According to GGA-PBEsol, BeGeP2 (I-42d) (-1.5% uniaxial strain along [001]) has a mean strain normal to the load axis of 0.421 %.